{"compound": "Co3Fe2Ni3", "space_group": "P4mm", "method": "PBEsol", "a [angstrom]": 3.485, "unit cell dimension c [angstrom]": 6.954, "density ρ [g/cm^3]": 9.136, "mean nearest-neighbour (NN) spacing [angstrom]": 2.452, "shortest Ni nearest-neighbour distance [angstrom]": 2.458, "largest Ni–ligand distance in the first coordination shell [angstrom]": 2.483}